DFT results

Compound; Symmetry; Method; Density [g/cm^3]; Mean nearest-neighbour distance [angstrom]; a-axis length [angstrom]; Unit-cell edge length c [angstrom]; Mean nearest-neighbour (NN) distance of lead for a coordination number of 9 [angstrom]; Mean nearest-neighbour (NN) distance of silicon for a coordination number of 9 [angstrom]
Y3Ag3PbSi2; P-6; DFT (PBE); 7.258; 2.833; 7.248; 4.293; 3.056; 2.874